First-principles data

Q: What does TPSS give for LuSbI$_{6}$ [C2]?
A: The hole mass (harmonic mean over directions) is 1.002 m_e.

Q: What does r²SCAN+D3(BJ) give for I$_{4}$BrCl [P1]?
A: The hole mass (harmonic mean over directions) is 2.268 m_e, the highest zone-centre vibration of the computed cell is 302.7 cm⁻¹ and the energy of mixing from I2Br and I2Cl in the P1 structure is 1.378 meV/atom.

Q: What does r2SCAN give for SnHgCs$_{2}$S$_{4}$ [C2] (remark: doubtful: two programs disagree under PBEsol)?
A: The hole mass (harmonic mean over directions) is 2.550 m_e.

Q: What does SCAN+rVV10 give for Al$_{2}$GaY$_{3}$N$_{6}$ [P3m1]?
A: The hole mass (harmonic mean over directions) is 1.972 m_e.

Task: estimate the PBEsol result for Be$_{4}$Ra$_{2}$AsP$_{3}$ [Amm2] (remark: doubtful: the gap is so narrow that the bands may be inverted).
Answer: hole mass (harmonic mean over directions) 0.171 m_e

Q: What does HSE06 give for Ga$_{2}$In$_{2}$SbAs$_{3}$ [Cm]?
A: The hole mass (harmonic mean over directions) is 0.072 m_e.

Q: What does SOGGA give for SrCu2SiS4 [I-42m]?
A: The hole mass (harmonic mean over directions) is 0.698 m_e.

Task: estimate the r2SCAN result for W$_{2}$BiLiO$_{8}$ [I$\bar{4}$] (remark: doubtful: two programs disagree under PBEsol).
Answer: hole mass (harmonic mean over directions) 1.549 m_e